Calculated properties

crystal	system	theory	remark	result	experiment
interface between HfTi and amorphous HfSiO4	-	DFT (r2SCAN)	a learned potential made the glass	work function of the separated electrode 3.451 eV; work of separation with slabs frozen at the interface geometry 3.358 J m-2	-
NiSi2(110) contact to Si(110) with boron substituted for silicon at the interface	0.8 × 10¹⁴ atoms per square centimeter	DFT (r2SCAN)	a nearly equal site gives another shift; an idealized interface; this method failed its lab check	change in electron barrier height upon doping 0.20 eV	-
VIr3(110) on top of Mo(110)	-	r2SCAN+rVV10	-	interfacial work of separation 5.69 J m-2; shortest film–substrate distance 2.51 Å; work function of VIr3 minus that of Mo 0.01 eV	-
KInTe2(110) on top of LuTaO4(11-1)	-	r2SCAN+rVV10	-	interfacial work of separation 0.38 J m-2; shortest film–substrate distance 2.76 Å; interfacial dipole -0.68 eV	-
sulfur replacing silicon at the interface between CoSi2(001) and Si(001), with half a layer of cobalt	0.84 × 10¹⁴ atoms per square centimeter	DFT (r2SCAN)	another sort of site lies lower; an idealized interface; this method failed its lab check	change in electron barrier height upon doping -0.04 eV	-
YP(100) on top of BaAgP(10-10)	-	r2SCAN+rVV10	this method failed a lab check: work of separation	interfacial work of separation 0.78 J m-2	-
amorphous Al0.7P0.3O1.31N0.33 gate dielectric on GaN	-	dielectric-dependent PBE0	a learned potential made the glass	calculated electronic band gap of the insulating layer 6.821 eV	-
LaZn4 on ZnO(10-10)	-	r2SCAN with HSE06 band edges	this method failed its lab check	Ec − EF at the interface -0.45 eV; EF − Ev at the interface 2.95 eV	-
P3121 GeO2(10-11) on Im-3m Fe(110)	-	r2SCAN+rVV10	carriers leaked into the film; this method missed its lab check	clamped-ion relative permittivity of the film in the thickness direction 3.05	-
Bi/ZnS(110) metal-semiconductor junction	-	r2SCAN with HSE06 band edges	this method failed a lab check: a barrier's change between two contacts on one III–V crystal; this method failed a lab check: a barrier's change between two nitrides or other such compounds on Si or Ge	Ec − EF at the interface 1.31 eV; EF − Ev at the interface 2.05 eV	Bi on ZnS: Schottky barrier for electrons = 1.14 eV (300 K, n-type, highest reported value)
film of CdTe(110) on CaPtF6(01-12)	-	r2SCAN+rVV10 with HSE06 band edges	-	valence band discontinuity ΔEv (positive if higher in CdTe) 3.73 eV; conduction band discontinuity ΔEc (positive if higher in CdTe) 0.37 eV	-
interface between crystalline W3AlN4 and amorphous HfO2	-	DFT (r2SCAN)	a learned potential made the glass	work function of the separated electrode 4.347 eV; work of separation with slabs frozen at the interface geometry 2.268 J m-2	-
GaAs0.75P0.25/GaAs heterostructure, (001) orientation, at the in-plane lattice constant of GaAs	-	HSE06 with spin–orbit coupling	-	conduction band discontinuity ΔEc (positive if higher in GaAs) -0.133 eV; valence band discontinuity ΔEv (positive if higher in GaAs0.75P0.25) -0.069 eV; calculated energy gap of GaAs0.75P0.25 1.506 eV; calculated energy gap of GaAs 1.304 eV	-
Ti5Si3/H-terminated diamond(110) metal-semiconductor junction	-	DFT (r2SCAN)	-	interfacial energy γ 1.29 J m-2	-
NaI(100) on top of LiBr(100)	-	r2SCAN+rVV10	-	interfacial work of separation 0.17 J m-2; shortest film–substrate distance 3.18 Å; interfacial dipole -0.01 eV	-
AlN(11−20)–Ni(111) interface	-	r2SCAN+rVV10 with HSE06 band edges	-	Ec − EF at the interface 3.05 eV	-